Calculated properties

Within GGA-PBEsol, NiPtSi2 (space group Pmn2_1, #31) is found to have a lattice constant a of 3.497 Å, a cell parameter along the b axis of 5.341 Å, a lattice parameter c of 5.759 Å, a density ρ of 9.570 g/cc, a mean nearest-neighbour (NN) spacing of 2.345 Å and a min. internuclear distance of 2.342 Å.
Measurements on TiSi (Pnma) find a formation enthalpy of -39.2 kcal/mol (orthorhombic). Within SevenNet-0 (machine-learned potential), B27 TiSi is found to have an enthalpy of formation of -0.81 eV atom⁻¹.